tetragonal Mg4In2N(110) (I41/amd, tetragonal), 4.6 Å film
functional: MACE-MPA-0 (machine-learned potential)
surface energy: 0.81 J/m²

monoclinic Sr8RhAu2(010) (C2/m, monoclinic), 9.6 Å film
functional: hybrid DFT (HSE06)
remark: doubtful: it includes the strain energy of another functional's geometry
surface energy: 0.36 J/m²

tetragonal Ti3WRu2(110) (P4/mmm, tetragonal), 6.5 Å film
functional: DFT-PBEsol
surface energy: 2.91 J/m²

Zr2Ni2Sb (P4/mbm), (101) surface, 9.6 Å film
functional: HSEsol
remark: doubtful: it includes the strain energy of another functional's geometry
surface energy: 1.88 J/m²

Ti3TaMo8 (Immm), (001) surface, 9.5 Å film
functional: DFT (r2SCAN)
surface energy: 3.77 J/m²

rhombohedral Ti8Ta6Al(10-11) (R-3, rhombohedral), 11.8 Å film
functional: r²SCAN+SOC
remark: doubtful: it includes the strain energy of another functional's geometry
surface energy: 2.43 J/m²

tetragonal ScZrN2(110) (P4/mmm, tetragonal), 6.8 Å film
functional: hybrid DFT (HSE06)
remark: doubtful: it includes the strain energy of another functional's geometry
surface energy: 1.50 J/m²

monoclinic BiSb3Se6(100) (P21/m, monoclinic), 11.4 Å film
functional: hybrid DFT (HSE06)
surface energy: 0.14 J/m²

orthorhombic Mg3Ag3Zn2(100) (Immm, orthorhombic), 6.7 Å film
functional: DFT (r2SCAN)
surface energy: 1.03 J/m²

Ti5V3C2N2 (Cm), (010) surface, 3.4 Å film
functional: DFT (r2SCAN)
remark: doubtful: the cells may be in different spin or electronic states, so their differences needn't come from the stated change
surface energy: 2.56 J/m²

monoclinic FeAuSb4(010) (P21/c, monoclinic), 12.8 Å film
functional: hybrid DFT (HSE06)
remark: doubtful: it includes the strain energy of another functional's geometry
surface energy: 0.28 J/m²

orthorhombic TiCoAl(001) (Cmcm, orthorhombic), 6.0 Å film
functional: optB86b-vdW
remark: doubtful: it includes the strain energy of another functional's geometry
surface energy: 2.23 J/m²

β-dicobalt diphosphate(110), 10.0 Å film
functional: CHGNet 0.3.0 (machine-learned potential)
surface energy: 0.18 J/m²

Mn2ZnGa (Fm-3m), (110) surface, 6.2 Å film
functional: hybrid DFT (HSE06)
remark: doubtful: it includes the strain energy of another functional's geometry
surface energy: 0.94 J/m²

Pd5Zn2Si (Pbam), (100) surface, 5.4 Å film
functional: DFT (r2SCAN)
surface energy: 1.49 J/m²

tetragonal CuGa2Te4(101) (I-42m, tetragonal), 10.3 Å film
functional: vdW-DF-cx
remark: doubtful: it includes the strain energy of another functional's geometry
surface energy: 0.56 J/m²

monoclinic zirconium oxide(110), 10.9 Å film
functional: optPBE-vdW
remark: doubtful: it includes the strain energy of another functional's geometry
surface energy: 1.49 J/m²
experiment: ZrO2 (monoclinic, P21/c): mean surface energy 3.4 J/m² (surface enthalpy, anhydrous surface, averaged over facets, calorimetry on nanoparticles)

cubic Cr4SnS8(001) (F-43m, cubic), 5.0 Å film
functional: DFT-PBEsol
surface energy: 0.38 J/m²

RuRh2NiAl4 (P4mm), (110) surface, 8.4 Å film
functional: DFT-PBEsol
surface energy: 2.17 J/m²

tetragonal Nb5Cr4Fe(101) (P4/mmm, tetragonal), 6.0 Å film
functional: DFT-PBEsol
surface energy: 3.09 J/m²

rhombohedral FrICl2(10-10) (R-3m, rhombohedral), 10.9 Å film
functional: PET-MAD-S 1.6+D3(BJ) (machine-learned potential)
surface energy: 0.28 J/m²

Ge2SeTe (Cm), (010) surface, 6.1 Å film
functional: PET-MAD-S 1.6 (machine-learned potential)
surface energy: 0.42 J/m²

orthorhombic HfAuIn(001) (Cmcm, orthorhombic), 5.1 Å film
functional: PET-OMAD-S (machine-learned potential)
surface energy: 1.37 J/m²

orthorhombic NiHfAs2(001) (Pnma, orthorhombic), 6.5 Å film
functional: DFT (r2SCAN)
surface energy: 1.20 J/m²